| Crystal | Space group | Case | Method | Remark | Lattice thermal conductivity along the c axis at 300 K [W m⁻¹ K⁻¹] |
|---|---|---|---|---|---|
| indium gallium zinc oxide | #160 | point defect H_i, ordered host, 1×10²⁰ defects per cm³ in charge state +1, excluding free-carrier scattering | r2SCAN + T-matrix and Boltzmann transport | this method missed its lab check on dopants that give free carriers; the defect's scattering is probably a little low; the real, disordered material conducts heat much less well; rough, as an atom is too loosely held to be harmonic | 13.6 |